Calculated properties

Cr-doped tetragonal (P42/nmc) Hf<sub>0.5</sub>Zr<sub>0.5</sub>O<sub>2</sub> with Cr on 6.25% of cation sites and compensating vacancies on 1.56% of O sites, unstressed, disorder represented by a single Hf<sub>15</sub>Zr<sub>15</sub>Cr<sub>2</sub>O<sub>63</sub> quasirandom cell by r2SCAN+rVV10 (remark: the tetragonal cell is distorted, and is tetragonal only on average) → effective coordination number of O 3.3, mean bond length of O 2.126 Å
h-BN-like Zn<sub>0.67</sub>Mg<sub>0.33</sub>O with 8.33% Y and 4.17% compensating vacancies on the cation sublattice, constrained to be planar, unstressed, disorder represented by a single Zn<sub>26</sub>Mg<sub>16</sub>Y<sub>4</sub>O<sub>48</sub> quasirandom cell by r2SCAN+rVV10 → effective coordination number of O 4.5, mean bond length of O 2.047 Å
rock salt AlN with Mg on 2.08% of the cation sites and O on 2.08% of the anion sites, stress-free, one quasi-random Al47MgN47O cell by r2SCAN+rVV10 → effective coordination number of O 5.9, mean bond length of O 2.070 Å
polar orthorhombic (Pca21) Hf0.5Zr0.5O2 with C on 3.12% of the cation sites, stress-free, one quasi-random Zr16Hf15CO64 cell by r2SCAN+rVV10 → effective coordination number of O 3.3, mean bond length of O 2.094 Å
Zn-substituted m-phase Hf<sub>0.5</sub>Zr<sub>0.5</sub>O<sub>2</sub> (P21/c) with a Zn cation fraction of 3.12% and a compensating O-vacancy fraction of 1.56%, 0% biaxial strain relative to the polar phase's (111) plane, lowest-energy orientation for this phase, one Zr<sub>16</sub>Hf<sub>15</sub>ZnO<sub>63</sub> SQS cell by r2SCAN+rVV10 (remark: the monoclinic phase is strongly distorted) → effective coordination number of O 3.2, mean bond length of O 2.123 Å
t-HfO<sub>2</sub> (space group P42/nmc) co-doped with 6.25% Y and 3.12% Ce on cation sites plus 1.56% compensating V_O per O site, unstressed, disorder represented by a single Hf<sub>29</sub>Y<sub>2</sub>CeO<sub>63</sub> quasirandom cell by r2SCAN+rVV10 → effective coordination number of O 3.4, mean bond length of O 2.148 Å
Ga-doped tetragonal (P42/nmc) Hf<sub>0.5</sub>Zr<sub>0.5</sub>O<sub>2</sub> with Ga on 6.25% of cation sites and compensating vacancies on 1.56% of O sites, -3% biaxial strain relative to the polar phase's (111) plane, lowest-energy orientation for this phase, one Hf<sub>15</sub>Zr<sub>15</sub>Ga<sub>2</sub>O<sub>63</sub> SQS cell by r2SCAN+rVV10 (remark: the tetragonal cell is distorted, and is tetragonal only on average) → effective coordination number of O 3.1, mean bond length of O 2.111 Å
Mg-substituted m-phase Hf<sub>0.5</sub>Zr<sub>0.5</sub>O<sub>2</sub> (P21/c) with a Mg cation fraction of 3.12% and a compensating O-vacancy fraction of 1.56%, 0% biaxial strain relative to the polar phase's (001) plane, lowest-energy orientation for this phase, one Zr<sub>16</sub>Hf<sub>15</sub>MgO<sub>63</sub> SQS cell by r2SCAN+rVV10 → effective coordination number of O 3.4, mean bond length of O 2.129 Å
Pca2₁ Hf<sub>0.5</sub>Zr<sub>0.5</sub>O<sub>2</sub> with 6.25% Ge on the cation sites, -3% biaxial strain relative to the polar phase's (001) plane, lowest-energy orientation for this phase, one Hf<sub>15</sub>Zr<sub>15</sub>Ge<sub>2</sub>O<sub>64</sub> SQS cell by r2SCAN+rVV10 → effective coordination number of O 3.2, mean bond length of O 2.104 Å
Gd/Ta-codoped HfO<sub>2</sub> in the antipolar Pbca phase, 12.5 cation% Gd and 12.5 cation% Ta, unstressed, disorder represented by a single Hf<sub>24</sub>Gd<sub>4</sub>Ta<sub>4</sub>O<sub>64</sub> quasirandom cell by r2SCAN+rVV10 → effective coordination number of O 3.3, mean bond length of O 2.131 Å
Ge-doped antipolar orthorhombic Pbca Hf<sub>0.5</sub>Zr<sub>0.5</sub>O<sub>2</sub> with 25% of the cation sites occupied by Ge, unstressed, disorder represented by a single Hf<sub>12</sub>Zr<sub>12</sub>Ge<sub>8</sub>O<sub>64</sub> quasirandom cell by r2SCAN+rVV10 → effective coordination number of O 2.9, mean bond length of O 2.042 Å
polar orthorhombic (Pca21) ZrO2 with Ba on 6.25% of the cation sites and W on 6.25% of the cation sites, stress-free, one quasi-random Zr28Ba2W2O64 cell by r2SCAN+rVV10 → effective coordination number of O 3.0, mean bond length of O 2.118 Å
Hf<sub>0.5</sub>Zr<sub>0.5</sub>O<sub>2</sub>:Y (Pca2₁, 12.5% cation-site substitution, 3.12% of O sites vacant for charge balance), (111) layer biaxially strained by +2%, one Hf<sub>14</sub>Zr<sub>14</sub>Y<sub>4</sub>O<sub>62</sub> quasirandom cell, no configurational averaging by r2SCAN+rVV10 (remark: the polar phase is strongly distorted) → effective coordination number of O 3.3, mean bond length of O 2.155 Å
Al-doped tetragonal (P42/nmc) Hf<sub>0.5</sub>Zr<sub>0.5</sub>O<sub>2</sub> with Al on 6.25% of cation sites and compensating vacancies on 1.56% of O sites, -2% biaxial strain relative to the polar phase's (111) plane, lowest-energy orientation for this phase, one Hf<sub>15</sub>Zr<sub>15</sub>Al<sub>2</sub>O<sub>63</sub> SQS cell by r2SCAN+rVV10 (remark: the tetragonal cell is distorted, and is tetragonal only on average) → effective coordination number of O 3.1, mean bond length of O 2.108 Å
tetragonal (P42/nmc) Hf0.25Zr0.75O2 with Ge on 3.12% of the cation sites, stress-free, one quasi-random Zr24Hf7GeO64 cell by r2SCAN+rVV10 → effective coordination number of O 3.2, mean bond length of O 2.127 Å
t-phase Hf<sub>0.5</sub>Zr<sub>0.5</sub>O<sub>2</sub> (space group P42/nmc) with 6.25 cation% Si, +2% biaxial strain relative to the polar phase's (111) plane, lowest-energy orientation for this phase, one Hf<sub>15</sub>Zr<sub>15</sub>Si<sub>2</sub>O<sub>64</sub> SQS cell by r2SCAN+rVV10 (remark: the tetragonal cell is distorted, and is tetragonal only on average) → effective coordination number of O 3.0, mean bond length of O 2.071 Å